Simulation summary

## MnAuSe4 [P2/m], Br substituting for Se (next to 2 Au and 1 Mn), 12.5% Br
DFT (PBEsol) results
average DOS within approximately ±0.4 eV of the Fermi level: 0.450 states/eV per atom
spin polarization around the Fermi energy: -27.85 %
net spin magnetisation per cell: 3.705 μB
highest spin magnetic moment among all atomic sites: 2.374 μB

## gadolinium orthoaluminate (GdAlO₃) [R-3c, rhombohedral], neutral antisite Gd on the Al sublattice, 40-atom host supercell, chemical potentials taken from the elemental phases
BEEF-vdW results
remark: doubtful: it includes the strain energy of another functional's geometry
formation energy E_f: 3.84 eV

## Sc₄In₂AlN₇ [Imm2, orthorhombic], neutral antisite Al on the In sublattice (site 1 of 2), calculated in a cell of 28 atoms
RS-DDH+SOC results
calculated maximum bandgap in the neighbourhood of the Fermi energy: 2.227 eV
calculated gap between the highest occupied and lowest unoccupied levels: 2.227 eV

## Y₃Sc₂InN₆ [C2, monoclinic], Ca dopant on an Y site (site 1 of 3), sublattice concentration 1/9
hybrid DFT (HSE06) results
remark: doubtful: it includes the strain energy of another functional's geometry
substitution energy E_sub: 3.51 eV

## KTlCl₂ [R-3m, rhombohedral], neutral interstitial H, calculated in a cell of 28 atoms
DFT (PBEsol) results
net spin magnetisation per cell: 1 μB
highest spin magnetic moment among all atomic sites: 0.527 μB

## Al₂V₂O₇ [C2/c, monoclinic], (001) surface, 14.5 Å thick
DFT (PBEsol) results
surface energy per unit area: 1.26 J/m²

## Sr₂IrPt₃Ge₄ [C222, orthorhombic], Ba dopant on a Sr site, sublattice concentration 1/6
DFT (PBEsol) results
average DOS within approximately ±0.4 eV of the Fermi level: 0.463 states/eV per atom

## Sc₆C₂Bi₃ [I4/mmm, tetragonal]
hybrid DFT (HSE06) results
average DOS within approximately ±0.4 eV of the Fermi level: 0.288 states/eV per atom